Calculations on Mg2HgZnSe4 in I-42m, no. 121 with HISS+SOC yield a calculated minimum vertical band gap of 2.402 eV and a hole effective mass (harmonic mean over directions) of 0.357 m₀.
With LDA, we obtain for MgTaNi2 in Fm-3m, no. 225 a compression modulus of 186 GPa.
With HSE06, we obtain for wurtzite BeS (+0.75% biaxial strain parallel to (11-20)) a calculated energy band gap of 4.64 eV. Experimentally, unstrained BeS (F-43m) has a band gap of 5.5 eV.
With HSE06, we obtain for TaPtAl in F-43m, no. 216 a calculated energy band gap of 1.21 eV.
With r2SCAN, we obtain for CSi4 in I-4m2, no. 119 (remark: without LO-TO splitting) a highest Γ-point phonon frequency of 654 cm⁻¹.
With HSE06, we obtain for PbBe7S5Se3 in P3m1, no. 156 an atomic volume of 17.1 A^3/atom.
Calculations on HfPt2Se6 in R-3 (on the lattice of HfPt2S6) with r2SCAN+D3(BJ) yield a mean nearest-neighbour (NN) spacing of 2.512 angstrom and an average Se-site bond length (3 nearest neighbors) of 2.541 angstrom.
With r2SCAN, we obtain for GeSi7 in Cm, no. 8 (-2.4% biaxial strain parallel to (001)) a strain-induced change in total energy of 15.17 meV per atom and an average in-plane normal stress (+ tensile, − compressive) of -5.087 GPa.